First-principles data

Task: estimate the r2SCAN+rVV10 result for initially clean β-Si3N4(10-10) with 4.5 Cl/nm² adsorbed (1.32 nm² surface cell) (remark: a rebuilt layer, which a real surface needn't reach).
Answer: E_CBM − E_vac for the slab's top half -5.55 eV